Compound, Space group, Case, Theory, Remark, Result
Zn2SiO4 (amorphous), -, "reaction Si-O + H2 → Si-H + H-O of one molecule with one Si-O bond, at one 1.6 Å bond of the attacked SiO4 unit, selected for low transition-state energy, the leaving O bridging 1 Si and 1 Zn at an angle of 109°", r²SCAN+rVV10, a learned potential made the glass, zero-point vibrational energy correction for the pre-reactive complex with respect to the separated molecule and glass 0.17 eV
(101) surface of α-cristobalite SiO2 with a single-silanol density of 4.9 nm⁻², -, "adsorbed product of the step O-GaEt2* + O3 → O-GaEt(CH2CH2-OOOH)* (earlier: GaEt3 binds at O-H and loses Et as C2H6), θ = 0.61 nm⁻²", r²SCAN on r²SCAN+rVV10 geometries, the product may have lower forms, adsorbate-induced vacuum level shift relative to the adsorbate-free surface 0.07 eV
the reaction MoOCl3* → MoOCl2* + Cl* on Mo(110) precovered with 3.6 C2H5 per nm², -, 1.12 nm² cell, r²SCAN+rVV10//rev-vdW-DF2, "the same calculation in rev-vdW-DF2 missed its lab check on clean surfaces' barriers; the layer rearranges into a higher form than its reference, and a lower one may exist; further bonds break past the saddle", "transition-state energy relative to the gas-phase reactant -4.57 eV; change in transition-state energy from the clean surface, with both energies relative to the gas 1.00 eV"
"bare tetragonal W2N(001), of the β-Mo2N type", -, "ordered monolayer of the thiol C18H38S (R-SH → RS* + ½ H2, R = octadecyl), 3.64 molecules per nm², 2 per cell", r²SCAN+rVV10 on rev-vdW-DF2 geometries, not checked against measurements, work function of the unfunctionalized surface 3.92 eV
CdTe (cadmium telluride), -, Bi(Te), HSE06, -, distance between Bi and its nearest neighbor Cd in the +1 charge state 2.88 Å; bismuth displacement from the lattice site in the +1 charge state 0.08 Å; distance between Bi and its nearest neighbor Cd in the 0 charge state 2.81 Å; bismuth displacement from the lattice site in the 0 charge state 0.02 Å
"In-Ga-Zn oxide (amorphous, 1:3:2 metal atomic ratio)", -, "Ga atom (bonded to 4 O; 3.05 Å from the defect) at an O vacancy holding one H (charge -1; as H on metal; the missing O was bonded to 2 Ga and 1 Zn; nearest metals Ga at 1.5 Å, Ga at 1.7 Å, Zn at 2.3 Å, Ga at 3.2 Å and Ga at 3.3 Å)", r²SCAN, "not checked against measurements; a learned potential made the glass; metals trap two of the electrons, and in HSE06 such forms are almost never as stable as charge +1; without the cell's charged background, about 0.2 eV higher per unit of positive charge; with the core hole its sign may differ", initial-state chemical shift of the Ga 1s binding energy from its mean in the defect-free film -0.41 eV; initial-state Ga 1s core-level shift (CLS) from the same atom's binding energy in the pristine structure -0.07 eV
amorphous ternary oxide containing indium and gallium in a mole ratio of 1 to 2, -, "O atom (neighbours Ga at 1.80 Å (which has 4 O), Ga at 1.88 Å (4 O), In at 2.13 Å (5 O); 1.42 Å from the defect) at an O vacancy (charge +2; the missing O was bonded to 1 In and 2 Ga; nearest metals Ga at 1.7 Å, Ga at 1.9 Å, In at 2.2 Å, In at 3.2 Å and Ga at 3.5 Å)", r²SCAN with a full core hole, such values missed their lab check; a learned potential made the glass, O K-edge XAS onset shift vs. the same atom in the defect-free structure 0.42 eV; O K-edge absorption centroid shift relative to the same atom without the defect -0.22 eV
hydrolysis of the Si–Ge bond in the SiGe cluster model SiH2(GeH3)-GeH3 by H2O in aqueous solution, -, "no added explicit waters, c(etchant) = 1 mol dm⁻³, adduct-free direct pathway", LC-ωPBE-D3(BJ)/SMD//B3LYP-D4, this method missed its lab check, "relative Gibbs energy of the pre-reactive complex (25 °C, separated reactants as zero) 11.5 kJ/mol; transition-state free energy relative to infinitely separated reactants at 25 °C (Si–O bond forms as Si–Ge bond breaks, with H transfer) 180.4 kJ/mol; product-complex free energy at 25 °C, referenced to the free reactants -28.7 kJ/mol"
cubic ZnS, -, Nb(Zn), DD-RSH-CAM, -, highest stable charge state 3 e; lowest charge state that is stable 0.00 e
"Ir(111), with a quarter layer of O in fcc hollows (2×2)", -, "Cl atom (bonded to Ir of the surface) of reacted NbCl5 (split into Cl4Nb (on Ir and O) and Cl (on Ir)), coverage 0.98 per nm²", RPBE ΔSCF on r²SCAN+rVV10 geometries, not checked against measurements; other products may be lower, "ΔEB(Cl 2p3/2) + Φ(adsorbate-free surface), relative to the average over 5 Cl bonded to Nb in gaseous NbCl5 -3.35 eV"
interstitial O near the Al2O3/Ga-terminated GaAs(001) interface, -, "1.0 Å into the amorphous Al2O3 from interface 2, the lower cation-terminated (001) face of GaAs against Al2O3, bonded to 1 Al + 2 Ga at charge +2, bonded to 1 Al + 2 Ga at charge -2", HSE06, one site in one model; includes a wider rearrangement of the stack; the defect moves or rebonds away from this site; not converged with the cell's size; this method missed its lab check; includes rebonding, configuration-coordinate difference ΔQ between the 0 and -2 charge states 27.0 amu^½ Å
HfO2, Pca21, "Ta on Hf's site next to Y on Hf's site, charge +1, spin 1/2, about C1 symmetry, nucleus: O with 3 Hf at 2.05 to 2.28 Å, 2.38 Å from the atom with the most spin", DD-PBE0 on HSE06 geometries, the electron may be partly the host's own, isotropic ¹⁷O hyperfine constant A_iso -33.3 MHz; anisotropic ¹⁷O hyperfine coupling constant b (A∥ = a + 2b) -43.8 MHz; ¹⁷O nuclear quadrupole coupling e²Qq/h -4.35 MHz; Voronoi atomic spin population ρ 0.267 electrons
"SnS-type Sn2SeTe monolayer, SnSe side up and SnTe side down", -, structural relaxation initialized in a polar state, r²SCAN, not checked against measurements, VBM relative to the vacuum level above -4.398 eV; E_CBM w.r.t. the vacuum above the top surface -3.268 eV
amorphous ternary oxide containing gallium and zinc in a mole ratio of 2 to 1, -, "Ga atom (bonded to 5 O; to 4 O without the defect; 3.66 Å from the defect) at interstitial H (charge -1; as H on metal; nearest metals Ga at 1.6 Å, Zn at 2.5 Å, Zn at 3.0 Å, Zn at 3.1 Å and Zn at 3.2 Å)", HSE06 on r²SCAN geometries, such values missed their lab check; a learned potential made the glass; usually not the lowest form at this charge, ⁷¹Ga QCC (C_Q) 7.5 MHz
the gas-phase protolysis Ta(CH3)3Cl2 + HI → Ta(CH3)3ClI + HCl, -, -, ωB97X-D3(BJ), -, activation entropy at 298 K and 1 bar relative to the separated reactants on the singlet surface -159.7 J/(mol K); zero-point vibrational energy contribution to the enthalpy of activation from separated reactants along the singlet path 4.1 kJ/mol
"CH4 adsorbed on hydroxylated α-Al2O3(1-102), with 4.1 terminal OH and 4.1 bridging OH per nm²", -, "coverage 0.82 per nm², intact", HSE06-D3//r²SCAN+rVV10, not checked against measurements, ΔE_ads (negative means binding) -0.23 eV
one chlorine atom adsorbed on a 1T-phase ZrS2 monolayer, -, -, GGA-PBEsol, not checked against measurements, atomic adsorption energy with respect to the isolated atom (negative means binding) -1.334 eV
GaP (gallium phosphide), -, "Si(P), charge -1, atom: P with 4 Ga at 2.34 to 2.37 Å, 3.9 Å from the defect", PBEsol ΔSCF on r²SCAN geometries, "such values missed their lab check, which had only other elements; one k-point can split like atoms by about 0.3 eV", change in phosphorus 2p binding energy from its perfect-crystal value -0.32 eV
zircon (ZrSiO4), -, "F(O), net magnetization 1 μB (q = 0), 0 μB (q = -1), metastable geometry for q = 0", r²SCAN, one charge is never the lowest (negative U); such energies were too low in their lab check, "vertical excitation energy from the defect level to the CBM, initial charge state -1 3.05 eV; vertical emission energy for radiative hole capture at charge state -1 2.19 eV"
gaseous Ru(C6H6)(C4H6), -, name: (benzene)(butadiene)ruthenium, G0W0@ωB97X-D3(BJ)//ωB97X-D3(BJ), not checked against measurements, "vertical ionization energy from occupied level 1 (counted from the HOMO, degenerate levels as one) 6.9 eV; vertical ionization energy from occupied level 2 (counted from the HOMO, degenerate levels as one) 7.3 eV; vertical ionization energy from occupied level 3 (counted from the HOMO, degenerate levels as one) 7.8 eV; vertical ionization energy from occupied level 4 (counted from the HOMO, degenerate levels as one) 8.1 eV; vertical ionization energy from occupied level 5 (counted from the HOMO, degenerate levels as one) 8.8 eV; vertical ionization energy from occupied level 6 (counted from the HOMO, degenerate levels as one) 10.6 eV"
transformation of Si(OH)3(Ge(GeH3)3) into SiF(OH)3 and GeH(GeH3)3 by reaction with HF under aqueous conditions, -, "pure water as a continuum only, non-dissociated solutes at 1 mol/L", PBE0-D3(BJ)/SMD//B3LYP-D4, checked against only a few measurements; the continuum hydrates HF too weakly, free energy of reaction ΔGr (T = 25 °C) -117.2 kJ/mol
a single Bi adatom on Ta(100), -, -, transition-state theory on RPBE with r²SCAN+rVV10's prefactor, the same calculation in r2SCAN+rVV10 missed its lab check on barriers, hopping rate per path in the easiest direction at 25 °C 2.8e-13 s⁻¹; hopping rate per path in the easiest direction at 100 °C 3.1e-08 s⁻¹; hopping rate per path in the easiest direction at 250 °C 0.017 s⁻¹; hopping rate per path in the easiest direction at 400 °C 26 s⁻¹
bismuth adatom on tungsten (100), -, -, transition-state theory on PBEsol with r²SCAN+rVV10's prefactor, the same calculation in r2SCAN+rVV10 missed its lab check on barriers, hopping rate per path in the second easiest direction at 25 °C 3.9e-09 s⁻¹; hopping rate per path in the second easiest direction at 100 °C 6e-05 s⁻¹; hopping rate per path in the second easiest direction at 250 °C 3.5 s⁻¹; hopping rate per path in the second easiest direction at 400 °C 1500 s⁻¹
h-BN, P63/mmc, "O on N's site next to a vacancy of B, at the measured lattice, charge -1, spin 1/2, about C2v symmetry, nucleus: B with 3 N at 1.40 to 1.49 Å, 1.4 Å from the atom with the most spin, mean of 2 alike", r²SCAN on HSE06 geometries, in a test radical the isotropic part was over 25% off the all-electron value, isotropic hyperfine parameter a for ¹¹B 6.17 MHz; A_dip(¹¹B) (A∥ = A_iso + 2A_dip) 5.25 MHz
adlayer of dmap on Al-terminated NiAl(100), -, "1.0 nm² cell, dmap: 1-dimethylamino-2-propoxide", optB88-vdW//rev-vdW-DF2, "not checked against measurements; a forced packing, past saturation", "ΔEf per adsorbate at θ = 5.0 nm⁻² (ref. CH4(g), H2O(g), NH3(g), H2(g)) 2.88 eV; ΔEf per adsorbate at θ = 6.0 nm⁻² (ref. CH4(g), H2O(g), NH3(g), H2(g)) 3.71 eV"
ordered Hf0.5Zr0.5O2, Pc, "Co(Hf), polar orthorhombic phase, Hf and Zr in alternate (001) planes, charge -3, spin 1, about C1 symmetry, nucleus: O with 1 Zr at 2.01 Å, 1 Hf at 2.04 Å and 1 Co at 2.07 Å, 2.07 Å from the atom with the most spin", PBEsol on HSE06 geometries, -, isotropic ¹⁷O hyperfine constant A_iso -12.3 MHz; anisotropic ¹⁷O hyperfine coupling constant b (A∥ = a + 2b) -2.09 MHz; ¹⁷O nuclear quadrupole coupling e²Qq/h -1.93 MHz; Voronoi atomic spin population ρ 0.024 electrons
Sn at an Ti site in a-Ti47N33O20, -, avg. over sites, r²SCAN, not checked against measurements; a learned potential made the glass; some hops don't start from their lowest state; sites were chosen for an easy hop of the host's atom, activation barrier for a jump into an adjacent vacant Ti site 0.56 eV
decomposition of adsorbed HCN to adsorbed CH and adsorbed N on silicon-terminated tetragonal WSi2(112) with 14.5 extra silicon atoms preadsorbed per square nanometer, -, A = 1.24 nm², harmonic transition-state theory on rev-vdW-DF2, this method missed its lab check on clean surfaces' barriers; an adsorbed state may be short-lived; the surface itself rearranges; the search may have missed a lower arrangement of the layer, log10(kf/s⁻¹) at 200 °C 10.4; log10(kf/s⁻¹) at 300 °C 10.8; log10(kf/s⁻¹) at 400 °C 11.1
"In-Ga-Zn oxide (amorphous, 2:1:3 metal atomic ratio)", -, "Zn atom (bonded to 4 O at 1.95 to 2.04 Å), pristine, quenched model 7", r²SCAN with semicore states, such values missed their lab check; a learned potential made the glass, zinc-67 quadrupolar coupling C_Q -13.0 MHz
Si, -, "Ge(Si)–F(i) pair, net magnetization 1 μB (q = 0), 0 μB (q = -1), metastable geometry for q = -1", HSE06, "one charge is never the lowest (negative U); it has rearranged away from the named sites; the pair isn't bound at some charges; one charge would lose its carrier to a band; from an extrapolated curve; such barriers missed their lab check, and real ones can be far lower", classical hole capture barrier at charge -1 from the configuration coordinate diagram 1.78 eV
interstitial Ga near the interface of a-SiO2 on a-InGaZnO4 (interface model 2), -, "depth of 2.3 Å in amorphous SiO2 from interface 2, 4 O neighbor(s) in charge state +3, 1 O neighbor(s) in charge state +1", HISS, one site in one model; not converged with the cell's size; its depth differs with its charge; the same calculation in HSE06 missed its lab check, (+3/+1) charge transition level above the a-InGaZnO4 VBM 2.82 eV
the reaction Ru(C2H5)Cp(CO)2* → Ru(C2H5)Cp(CO)* + CO* on Ru(10-15) precovered with 8.9 O per nm², -, 1.69 nm² cell, r²SCAN+rVV10//rev-vdW-DF2, "the same calculation in rev-vdW-DF2 missed its lab check on clean surfaces' barriers; the layer has a lower arrangement that the search missed; the barrier may be too high, as the path starts above the reactants' lowest state; the layer rearranges into a higher form than its reference, and a lower one may exist; the search may have missed a lower arrangement of the layer", transition-state energy relative to the gas-phase reactant -1.27 eV